DFT results

| Formula | Symmetry | Case | Functional | Result |
|---|---|---|---|---|
| InGa5As2Sb4 | P3m1 | - | r2SCAN | lattice constant a 4.286 Å; lattice constant c 21.00 Å |
| TiTaC | P3m1 | (11$\bar{2}$0) facet, 6.1 Å thick | r2SCAN | surface energy 3.24 J/m2 |